Calculations on YAl3S6 in P2 with r2SCAN+rVV10 yield a calculated smallest direct gap of 2.61 eV.
Calculations on TiIn(110) surface in P4/mmm, No. 123 with PBEsol yield a workfunction of 4.18 eV.
Calculations on VWN<sub>3</sub> in R-3, No. 148 with r2SCAN+rVV10 yield a net spin moment of 0.00 μB/atom.
With r2SCAN, we obtain for CaFeIn<sub>3</sub>O<sub>4</sub> in Cm, No. 8 a mass density of 6.62 g/cm³, a ΔE vs. competing phases of 63 meV/atom and a Fermi-level density of states of 0.10 per eV per atom.
With HSE06, we obtain for Ca<sub>2</sub>Cu<sub>2</sub>Te<sub>3</sub> in R-3m, No. 166 a net spin moment of 0.00 μB/atom.
Calculations on Mg3Rh2Sb4 in R3 with r2SCAN+rVV10 yield a cell volume per atom of 22.4 A^3/atom.
With r2SCAN+rVV10, we obtain for CuHgCl4 in P21/c (remark: the magnetic order is undecided) a net spin moment of 0.17 μB/atom.
With r2SCAN, we obtain for Co3Si in I4/mcm (remark: the magnetic order is undecided) a net spin moment of 0.23 μB/atom.
With r2SCAN, we obtain for the (111) surface of Zr3O in Cmmm a surface energy of 1.90 J/m².
Calculations on FeCo3Ni2 in P-62m with r2SCAN yield a mass density of 8.98 g/cm³, a ΔE vs. competing phases of 76 meV/atom, a cohesive energy of the solid of 4.71 eV/atom and a Fermi-level density of states of 0.79 per eV per atom.
Calculations on boron oxide-II (gap: G0W0) with the Bethe-Salpeter equation (on r2SCAN's bands) yield a BSE binding energy of the lowest singlet exciton of 1.327 eV, an energy spacing from the lowest singlet exciton (S<sub>1</sub>) to the first nondark one of 20 meV and an exciton singlet–triplet splitting of 316.8 meV.
Calculations on AuAlWO6 in P21/m with r2SCAN yield a net spin moment of 0.00 μB/atom.
With r2SCAN, we obtain for HgZnSeI<sub>2</sub> in Cm, No. 8 a calculated band gap of 1.70 eV.
Calculations on IrI2Br2 in I4122 with r2SCAN+rVV10 yield a calculated smallest direct gap of 0.88 eV.
Calculations on Ga8C in C2/m with r2SCAN yield a cell volume per atom of 18.4 A^3/atom.
Calculations on K2Cd4MnO4(ClO4)(OH)8 in P-1 with r2SCAN yield a rigidity modulus of 12 GPa and a tensile modulus of 32 GPa.
With r2SCAN, we obtain for Ti<sub>5</sub>Fe<sub>4</sub>Ru in P4/m, No. 83 a bulk modulus K of 210 GPa.
With HSE06+D3, we obtain for NdTiTe<sub>3</sub> in Pnma, No. 62 an E<sub>form</sub> of -1.32 eV/atom.
Calculations on Hg3Cd4Te6I2 in Cm with r2SCAN yield a cell volume per atom of 36.7 A^3/atom.
Calculations on Li<sub>6</sub>LaAs<sub>3</sub>(0001) surface in P6<sub>3</sub>mc, No. 186 with r2SCAN (remark: may be polar) yield a surface energy of 0.52 J/m².
Calculations on GaSnTaS<sub>5</sub> in P3m1, No. 156 with r2SCAN+rVV10 yield a mass density of 5.15 g/cm³, a ΔE vs. competing phases of 88 meV/atom, a cohesive energy of the solid of 4.57 eV/atom and a Fermi-level density of states of 0.26 per eV per atom.
Calculations on Lu<sub>2</sub>In<sub>3</sub>P<sub>5</sub> in Cmc2<sub>1</sub>, No. 36 with r2SCAN+rVV10 yield a net spin moment of 0.00 μB/atom.
Calculations on the (101) surface of marcasite LiO2 in Pnnm with r2SCAN yield a surface energy of 0.26 J/m².
With r2SCAN+rVV10, we obtain for Ga3Br5 in P-1 a net spin moment of 0.00 μB/atom.
With r2SCAN+rVV10, we obtain for W<sub>2</sub>As<sub>3</sub> in C2/m, No. 12 (NM calculation) a cell volume per atom of 17.6 A^3/atom.
With r2SCAN+rVV10, we obtain for Sr<sub>3</sub>RuSb<sub>3</sub> in P1, No. 1 an E<sub>form</sub> of -0.93 eV/atom.
With r2SCAN, we obtain for BaAl<sub>2</sub>O<sub>3</sub>(TeO<sub>3</sub>) in P-1, No. 2 a mass density of 4.67 g/cm³, a ΔE vs. competing phases of 59 meV/atom and a cohesive energy of the solid of 5.50 eV/atom.
Calculations on ordered In<sub>0.5</sub>Al<sub>0.5</sub>N in Pna2<sub>1</sub>, No. 33 with G0W0 with the Wannier-Mott model (from r2SCAN) (remark: with the binding by the Wannier-Mott model) yield a calculated G0W0+BSE optical gap of 3.04 eV and a lowest direct excitonic transition energy from G₀W₀ and the Bethe–Salpeter equation of 3.04 eV. Experimentally, In0.5Al0.5N (alloy, wurtzite, P63mc) has an optical gap of 2.56 eV (film, sputtered on sapphire, degenerate n-type 10^20-10^21 cm-3, Burstein-Moss shifted).
Calculations on LaMg<sub>3</sub>N<sub>3</sub> in P6<sub>3</sub>/mmc, No. 194 with PET-MAD, harmonic, on a structure that the potential relaxed and DFT didn't yield a minimum optical mode frequency at Γ from a machine-learning force field (MLFF, imaginary modes negative) of 59 1/cm, a highest zone-centre mode wavenumber from an ML force field neglecting LO/TO splitting of 681 1/cm, a lowest phonon frequency at cell-doubling wavevectors from a machine-learning potential (negative if imaginary) of 39 1/cm, a wavenumber of the largest imaginary mode from a machine-learned force field (written as negative, 0 if absent) of 0 1/cm, a highest phonon wavenumber calculated with a machine-learning force field of 681 1/cm and an average phonon frequency from a machine-learning interatomic potential of 319 1/cm.
With r2SCAN+U, we obtain for V<sub>2</sub>MoO<sub>6</sub> in Cm, No. 8 a frozen-geometry noncollinear (NCL) energy gain of 0.0 meV per magnetic atom, a noncollinear (NCL) energy gain ΔE vs. the lowest collinear (CL) state of 0.0 meV per magnetic atom and a noncoplanar energy gain ΔE vs. the lowest collinear or coplanar spin arrangement of 0.0 meV per magnetic atom.
With r2SCAN, we obtain for BaBi<sub>2</sub>SnS<sub>6</sub> in C2/c, No. 15 a mass density of 4.68 g/cm³ and a cohesive energy of the solid of 3.61 eV/atom.
With r2SCAN, we obtain for Ta<sub>3</sub>W(001) surface in Immm, No. 71 a surface energy of 2.89 J/m².